Calculated properties

Within r2SCAN on r2SCAN+rVV10 geometries, intact adsorbed ZrCp(NMe2)3 on (101) surface of α-cristobalite SiO2 bearing 2.4 trimethylsiloxy and 2.4 OH groups per square nanometer (at a coverage of 0.61/nm²) (remark: one of several forms of this termination) is found to have a shift of the vacuum level by the adsorbate (relative to the adsorbate-free surface) of 0.11 eV.